{"compound": "H2S adsorbed on bare C54-TiSi2(001)", "system": "coverage 0.64 per nm², intact", "method": "rev-vdW-DF2", "remark": "the thin slab distorts; the surface is metastable, as it has a lower form; at best metastable, as a reacted form is lower in r2SCAN+rVV10", "shortest bond from adsorbate S to surface Ti [Å]": 2.60}
{"compound": "H2S adsorbed on chlorinated rutile TiO2(110) with 2.6 terminal and 2.6 bridging Cl per nm²", "system": "coverage 0.87 per nm², intact", "method": "r2SCAN+rVV10", "shortest bond from adsorbate S to surface Ti [Å]": 2.69, "shortest H···O hydrogen-bond distance (adsorbate S-H donor) [Å]": 2.24, "largest change in S–H bond distance upon adsorption [Å]": 0.011}
{"compound": "HexSH adsorbed on bare TiN(100)", "system": "coverage 0.86 per nm², intact", "method": "rev-vdW-DF2", "shortest bond from adsorbate S to surface Ti [Å]": 2.70}
{"compound": "H2S/TiC(100), clean surface", "system": "coverage 0.82 per nm², intact", "method": "vdW-DF2", "remark": "at best metastable, as a reacted form is lower in r2SCAN+rVV10", "shortest bond from adsorbate S to surface Ti [Å]": 2.86}